Computed values

TaTiSi2 (R-3m) | r2SCAN | volume per atom 16.7 A^3/atom
BaSrCa2Te8 (P422, tetragonal) | HSE06 | ΔHf -1.26 eV/atom
Hf5ZrS2 (C2) | BEEF-vdW | density of states within about 0.2 eV of the Fermi energy 0.666 states/eV per atom
C5H7Br2N5 (Pnma, orthorhombic) | HSE06+D3 | D_calc 2.191 g/cc | mean nearest-neighbour (NN) spacing 1.226 angstrom | unit-cell parameter a 13.50 angstrom | lattice constant b 6.739 angstrom | unit cell dimension c 9.895 angstrom | average distance from the Br site to its first coordination shell 2.197 angstrom
MgSbF5 (Immm, orthorhombic) | r2SCAN (remark: doubtful) | effective mass of electrons 0.84 mₑ
CsCoZrF7 (Cmcm, orthorhombic) | PBE+U | unit-cell parameter a 6.576 angstrom | lattice constant b 11.32 angstrom | unit cell dimension c 8.419 angstrom
Fe6CoPtNi4 (Amm2) | EAM (force field) | wavenumber of the lowest-lying optical phonon at the Brillouin zone centre (negative if imaginary) 71.40 cm-1
rhombohedral indium monoselenide, under biaxial strain of +1.2% in the (10-10) plane | evGW0@r²SCAN | calculated smallest direct gap 1.454 eV; vs experiment: unstrained InSe (rhombohedral, R3m): smallest direct gap 1.35 eV